| formula | space group | functional | remark | ΔE_f [eV atom⁻¹] |
|---|---|---|---|---|
| tetragonal Ca4 Mg1 | I4/m, tetragonal | DFT-LDA | - | -0.04 |
| monoclinic Hf1 S1 Se5 Zr2 | Cm, monoclinic | DFT-LDA | doubtful: it includes the strain energy of another functional's geometry | -1.39 |
| GaAl2B2N5 | R3m | DFT (PBEsol) | - | -0.93 |
| trigonal Pd2 Tl3 | P-3m1, trigonal | DFT (PBEsol) | - | -0.16 |
| triclinic Bi2 In2 O5 S1 | P1, triclinic | rev-vdW-DF2 | doubtful: it includes the strain energy of another functional's geometry | -1.29 |
| monoclinic ordered Mg0.5Zn0.5Hf2In3 | C2/m, monoclinic | r2SCAN+SOC | doubtful: it includes the strain energy of another functional's geometry | -0.25 |
| hexagonal Au6 In1 Mg1 | P-6m2, hexagonal | HSE06 hybrid DFT | - | -0.27 |
| monoclinic Ge1 Mg2 O6 Ti1 | C2/m, monoclinic | SevenNet-l3i5 (machine-learned potential) | - | -2.41 |
| Ti4GaSnN2 | P-6m2 | rev-vdW-DF2 | doubtful: it includes the strain energy of another functional's geometry | -1.24 |
| tetragonal As1 Te1 | I4/mmm, tetragonal | HSE06 hybrid DFT | - | 0.14 |
| trigonal Hf3 S1 Se5 | P31m, trigonal | SCAN | doubtful: it includes the strain energy of another functional's geometry | -1.54 |
| CsHBrI | Pm | RPA@r2SCAN | - | -1.09 |
| cubic Cd1 Ni1 Pb1 Ru1 | F-43m, cubic | HSE06 hybrid DFT | - | 0.25 |
| orthorhombic In1 S3 Y1 | Cmc2_1, orthorhombic | rVV10 | - | -1.44 |
| cubic ordered GaAs0.75P0.25 | P-43m, cubic | PET-OMAD-S (machine-learned potential) | - | -0.33 |
| tetragonal Al2 Co1 Mo1 Ni2 | I4/mmm, tetragonal | SevenNet-l3i5 (machine-learned potential) | - | -0.38 |